tetragonal potassium gallium aluminum telluride K₂GaAlTe₄ in #132; G0W0 with spin-orbit coupling; calculated band gap 2.28 eV
ZnAl2Se4 in I-4; HSE; net moment 0.00 μB/atom
tetragonal lithium calcium nitride LiCaN in #131; r²SCAN; mean electron mass 0.31 m_e
orthorhombic ZnSiN2 in Pna21; r²SCAN; energy of formation -0.97 eV/atom
tetragonal cesium barium lanthanum fluoride CsBaLaF₆ in #107; HSE; calculated least direct gap 7.48 eV
orthorhombic rubidium titanium fluoride RbTiF₅ in #51; r²SCAN; static permittivity 18.1
Ga2S3 in R-3m; HSE; calculated band gap 1.04 eV; vs experiment: Ga2S3 (Cc): band gap 3.4 eV
rhombohedral F₃NO in #160; r2SCAN+D4; energy of formation -0.57 eV/atom
tetragonal zirconium copper antimonide Zr₂CuSb₃ in #115; a learned potential, quasi-harmonic to first order, on a structure that the potential relaxed and DFT didn't; mean linear thermal expansion at 300 K by a learned potential 10.8 10⁻⁶/K; mean linear thermal expansion from 300 to 1000 K by a learned potential 11.1 10⁻⁶/K; mean Grüneisen parameter at 300 K by a learned potential 1.81; thermal pressure coefficient at 300 K by a learned potential 3.32 MPa/K; thermal expansion along a at 300 K by a learned potential 13.2 10⁻⁶/K; thermal expansion along b at 300 K by a learned potential 13.2 10⁻⁶/K
orthorhombic Ni₂S₃Si in #44; GGA-PBEsol; calculated band gap 0.00 eV
monoclinic As₂NaO₇Sc in #5; r²SCAN; volume 13.1 Å³/atom
cubic potassium rhodium indium hydride K₂RhInH₆ in #225, carriers: electrons; a calculation of masses (PBEsol's bands fitted to HSE06's, without spin-orbit coupling); least vertical distance from the electrons' band to the next, near its edge, in HSE06 0.00 eV